Formula, Symmetry, Functional, ΔH_mix relative to In₄Sb₃N (P4̄3m) and Al₄Sb₃N (P4̄3m) [meV/atom]
Al2In2Sb3N, Cmm2, PBEsol, -24.33